Computed values

r2SCAN predicts that As3 Na1 O12 Sn2 (R-3c, #167) has an EFG Vzz (As) of 2.08 ×10²¹ V/m², an electric field gradient asymmetry η at the arsenic nucleus of 0.32, an As NQCC (absolute value) of 15.7 MHz and a highest nuclear quadrupole resonance frequency of arsenic of 7.97 MHz.

r2SCAN predicts that B2 Ba2 Cl1 O6 Yb1 (P21/m, #11) has an EFG Vzz (Cl) of -1.31 ×10²¹ V/m², an electric field gradient asymmetry η at the chlorine nucleus of 0.78, a Cl NQCC (absolute value) of 2.59 MHz and a highest nuclear quadrupole resonance frequency of chlorine of 1.42 MHz.

r2SCAN gives In5 Mg1 Rh6 (Cmmm, #65) an EFG Vzz (Mg) of 0.03 ×10²¹ V/m².

r2SCAN predicts that Al1 Ge1 La3 (C2/m, #12) has an EFG Vzz (Al) of -0.77 ×10²¹ V/m², an electric field gradient asymmetry η at the aluminum nucleus of 0.76, an Al NQCC (absolute value) of 2.75 MHz, a highest nuclear quadrupole resonance frequency of aluminum of 0.756 MHz, an EFG Vzz (Ge) of -2.69 ×10²¹ V/m² and an electric field gradient asymmetry η at the germanium nucleus of 0.25.

r²SCAN+rVV10 gives Br8 H2 Na1 Pu1 (P-1, #2) an EFG Vzz (Na) of -0.129 ×10²¹ V/m², an electric field gradient asymmetry η at the sodium nucleus of 0.69, a Na NQCC (absolute value) of 0.324 MHz, a highest nuclear quadrupole resonance frequency of sodium of 0.174 MHz, an EFG Vzz (H) of 1.77 ×10²¹ V/m² and an electric field gradient asymmetry η at the hydrogen nucleus of 0.02.

r2SCAN predicts that Ac1 K1 O8 S2 (P-1, #2) has an EFG Vzz (K) of 1.35 ×10²¹ V/m², an electric field gradient asymmetry η at the potassium nucleus of 0.49, a K NQCC (absolute value) of 1.97 MHz, a highest nuclear quadrupole resonance frequency of potassium of 1.02 MHz, an EFG Vzz (Ac) of 17.0 ×10²¹ V/m² and an electric field gradient asymmetry η at the actinium nucleus of 0.62.

r²SCAN+rVV10 gives EuBrCl (Pnma) an EFG Vzz (Eu) of -5.58 ×10²¹ V/m², an electric field gradient asymmetry η at the europium nucleus of 0.85, a Eu NQCC (absolute value) of 122 MHz, a highest nuclear quadrupole resonance frequency of europium of 33.1 MHz, an EFG Vzz (Br) of -5.50 ×10²¹ V/m² and an electric field gradient asymmetry η at the bromine nucleus of 0.03.

r²SCAN+rVV10 predicts that C21H17N (P-1, #2) has an EFG Vzz (N) of -8.31 ×10²¹ V/m², an electric field gradient asymmetry η at the nitrogen nucleus of 0.17, a N NQCC (absolute value) of 4.11 MHz and a highest nuclear quadrupole resonance frequency of nitrogen of 3.26 MHz.

r2SCAN gives Tm2OS2 (P21/c) an EFG Vzz (O) of -1.08 ×10²¹ V/m², an electric field gradient asymmetry η at the oxygen nucleus of 0.42, an O NQCC (absolute value) of 0.670 MHz and a highest nuclear quadrupole resonance frequency of oxygen of 0.195 MHz.

r2SCAN gives Al3 Cu1 Ni2 Zr3 (P-62m, #189) an EFG Vzz (Zr) of 4.95 ×10²¹ V/m², an electric field gradient asymmetry η at the zirconium nucleus of 0.84, a Zr NQCC (absolute value) of 21.1 MHz, a highest nuclear quadrupole resonance frequency of zirconium of 5.73 MHz, an EFG Vzz (Ni) of 2.91 ×10²¹ V/m² and an electric field gradient asymmetry η at the nickel nucleus of 0.00.

r²SCAN+rVV10 gives Na3TlBi2Se6 (C2/m) an EFG Vzz (Tl) of -1.34 ×10²¹ V/m², an electric field gradient asymmetry η at the thallium nucleus of 0.42, an EFG Vzz (Bi) of 2.49 ×10²¹ V/m², an electric field gradient asymmetry η at the bismuth nucleus of 0.09, a Bi NQCC (absolute value) of 25.4 MHz and a highest nuclear quadrupole resonance frequency of bismuth of 4.23 MHz.

r2SCAN predicts that Al2 Mg5 Sr1 (Immm, #71) has an EFG Vzz (Sr) of 4.36 ×10²¹ V/m², an electric field gradient asymmetry η at the strontium nucleus of 0.15, a Sr NQCC (absolute value) of 32.1 MHz, a highest nuclear quadrupole resonance frequency of strontium of 5.35 MHz, an EFG Vzz (Al) of 0.24 ×10²¹ V/m² and an electric field gradient asymmetry η at the aluminum nucleus of 0.76.

r2SCAN predicts that Ni1 Ru4 V3 (I4/mmm, #139) has an EFG Vzz (Ni) of -1.71 ×10²¹ V/m², an electric field gradient asymmetry η at the nickel nucleus of 0.00, a Ni NQCC (absolute value) of 6.69 MHz, a highest nuclear quadrupole resonance frequency of nickel of 3.35 MHz, an EFG Vzz (Ru) of 2.84 ×10²¹ V/m² and an electric field gradient asymmetry η at the ruthenium nucleus of 0.41.

r2SCAN gives Au1 C2 Nb3 (P63/mmc, #194) an EFG Vzz (C) of 0.47 ×10²¹ V/m² and an electric field gradient asymmetry η at the carbon nucleus of 0.00.

r2SCAN predicts that LiCd3 (P63/mmc) has an EFG Vzz (Li) of 0.01 ×10²¹ V/m², an EFG Vzz (Cd) of -0.87 ×10²¹ V/m² and an electric field gradient asymmetry η at the cadmium nucleus of 0.48.

r2SCAN predicts that K4IrO6 (R-3c) has an EFG Vzz (O) of -7.39 ×10²¹ V/m², an electric field gradient asymmetry η at the oxygen nucleus of 0.58, an O NQCC (absolute value) of 4.57 MHz and a highest nuclear quadrupole resonance frequency of oxygen of 1.30 MHz.

r2SCAN gives Rh4 Y3 Zn1 (R-3m, #166) an EFG Vzz (Zn) of -0.92 ×10²¹ V/m², an electric field gradient asymmetry η at the zinc nucleus of 0.00, a Zn NQCC (absolute value) of 2.72 MHz and a highest nuclear quadrupole resonance frequency of zinc of 0.816 MHz.

r2SCAN gives Nb2 Ni1 Rh1 (I4/mmm, #139) an EFG Vzz (Nb) of -2.29 ×10²¹ V/m², an electric field gradient asymmetry η at the niobium nucleus of 0.00, a Nb NQCC (absolute value) of 17.7 MHz, a highest nuclear quadrupole resonance frequency of niobium of 2.95 MHz, an EFG Vzz (Ni) of -0.73 ×10²¹ V/m² and an electric field gradient asymmetry η at the nickel nucleus of 0.00.

r2SCAN predicts that C2 Ge2 Nb1 Ta3 (P3m1, #156) has an EFG Vzz (Nb) of 0.22 ×10²¹ V/m², an electric field gradient asymmetry η at the niobium nucleus of 0.00, a Nb NQCC (absolute value) of 1.72 MHz and a highest nuclear quadrupole resonance frequency of niobium of 0.287 MHz.

r2SCAN gives Cu1 S2 (R-3m, #166) an EFG Vzz (Cu) of -0.75 ×10²¹ V/m², an electric field gradient asymmetry η at the copper nucleus of 0.00, a Cu NQCC (absolute value) of 3.97 MHz, a highest nuclear quadrupole resonance frequency of copper of 1.99 MHz, an EFG Vzz (S) of 17.9 ×10²¹ V/m² and an electric field gradient asymmetry η at the sulfur nucleus of 0.00.

r2SCAN predicts that NbSn5 (Pmma) has an EFG Vzz (Nb) of 6.56 ×10²¹ V/m², an electric field gradient asymmetry η at the niobium nucleus of 0.07, a Nb NQCC (absolute value) of 50.8 MHz and a highest nuclear quadrupole resonance frequency of niobium of 8.45 MHz.

r²SCAN+rVV10 gives P-AuBr an EFG Vzz (Br) of -39.9 ×10²¹ V/m², an electric field gradient asymmetry η at the bromine nucleus of 0.68, a Br NQCC (absolute value) of 298 MHz and a highest nuclear quadrupole resonance frequency of bromine of 160 MHz.

r²SCAN+U predicts that Cl9 Mn2 Ni1 Tl3 (P-3m1, #164) has an EFG Vzz (Ni) of -0.009 ×10²¹ V/m², an electric field gradient asymmetry η at the nickel nucleus of 0.00, a Ni NQCC (absolute value) of 0.034 MHz, a highest nuclear quadrupole resonance frequency of nickel of 0.017 MHz, an EFG Vzz (Mn) of -0.064 ×10²¹ V/m² and an electric field gradient asymmetry η at the manganese nucleus of 0.00.

r2SCAN gives F12 Tc1 Tl2 Zn3 (R-3m, #166) an EFG Vzz (Tl) of 2.64 ×10²¹ V/m², an electric field gradient asymmetry η at the thallium nucleus of 0.00, an EFG Vzz (Zn) of 7.26 ×10²¹ V/m², an electric field gradient asymmetry η at the zinc nucleus of 0.31, a Zn NQCC (absolute value) of 21.4 MHz and a highest nuclear quadrupole resonance frequency of zinc of 6.31 MHz.

r²SCAN+U predicts that Co1 K1 O8 Tc2 (P-3, #147) has an EFG Vzz (K) of -1.11 ×10²¹ V/m², an electric field gradient asymmetry η at the potassium nucleus of 0.00, a K NQCC (absolute value) of 1.62 MHz, a highest nuclear quadrupole resonance frequency of potassium of 0.812 MHz, an EFG Vzz (Co) of 8.65 ×10²¹ V/m² and an electric field gradient asymmetry η at the cobalt nucleus of 0.00.

r2SCAN predicts that Pd2 Pt3 Sb2 (C2/m, #12) has an EFG Vzz (Pd) of -4.71 ×10²¹ V/m², an electric field gradient asymmetry η at the palladium nucleus of 0.56, a Pd NQCC (absolute value) of 75.1 MHz, a highest nuclear quadrupole resonance frequency of palladium of 21.4 MHz, an EFG Vzz (Sb) of -2.88 ×10²¹ V/m² and an electric field gradient asymmetry η at the antimony nucleus of 0.50.

r²SCAN+rVV10 predicts that Ag2 Ge1 Hg1 S1 Te3 (Cm, #8) has an EFG Vzz (Ag) of -7.80 ×10²¹ V/m², an electric field gradient asymmetry η at the silver nucleus of 0.75, an EFG Vzz (Ge) of -3.19 ×10²¹ V/m², an electric field gradient asymmetry η at the germanium nucleus of 0.34, a Ge NQCC (absolute value) of 15.1 MHz and a highest nuclear quadrupole resonance frequency of germanium of 2.50 MHz.

r2SCAN gives Ag1 As1 Rh1 Sr1 (P4/nmm, #129) an EFG Vzz (Ag) of 11.4 ×10²¹ V/m², an electric field gradient asymmetry η at the silver nucleus of 0.00, an EFG Vzz (As) of -5.33 ×10²¹ V/m², an electric field gradient asymmetry η at the arsenic nucleus of 0.00, an As NQCC (absolute value) of 40.1 MHz and a highest nuclear quadrupole resonance frequency of arsenic of 20.0 MHz.

r2SCAN predicts that Ga1 In6 Mg12 (R-3, #148) has an EFG Vzz (In) of -4.09 ×10²¹ V/m², an electric field gradient asymmetry η at the indium nucleus of 0.98, an In NQCC (absolute value) of 76.3 MHz, a highest nuclear quadrupole resonance frequency of indium of 11.7 MHz, an EFG Vzz (Ga) of -5.09 ×10²¹ V/m² and an electric field gradient asymmetry η at the gallium nucleus of 0.00.

r²SCAN+U predicts that Cl6 Cs2 Np1 Rb1 (P21/c, #14) has an EFG Vzz (Cs) of -2.95 ×10²¹ V/m², an electric field gradient asymmetry η at the cesium nucleus of 0.26, a Cs NQCC (absolute value) of 0.245 MHz, a highest nuclear quadrupole resonance frequency of cesium of 0.052 MHz, an EFG Vzz (Rb) of 0.75 ×10²¹ V/m² and an electric field gradient asymmetry η at the rubidium nucleus of 0.72.

r²SCAN+U gives Ca1 F6 Li1 V1 (P312, #149) an EFG Vzz (Li) of -0.029 ×10²¹ V/m², an electric field gradient asymmetry η at the lithium nucleus of 0.00, a Li NQCC (absolute value) of 0.028 MHz, a highest nuclear quadrupole resonance frequency of lithium of 0.014 MHz, an EFG Vzz (Ca) of -1.05 ×10²¹ V/m² and an electric field gradient asymmetry η at the calcium nucleus of 0.00.

r2SCAN predicts that Al3 Ge2 Pd1 Zr3 (P-62m, #189) has an EFG Vzz (Zr) of -0.24 ×10²¹ V/m², an electric field gradient asymmetry η at the zirconium nucleus of 0.07, a Zr NQCC (absolute value) of 1.00 MHz, a highest nuclear quadrupole resonance frequency of zirconium of 0.301 MHz, an EFG Vzz (Pd) of -2.10 ×10²¹ V/m² and an electric field gradient asymmetry η at the palladium nucleus of 0.00.